Computed values

cubic potassium bismuthide; r²SCAN; theoretical direct band gap: 0.731 eV
trigonal PtSnTe<sub>4</sub> (space group #164); r2SCAN+rVV10; theoretical band gap: 0.00 eV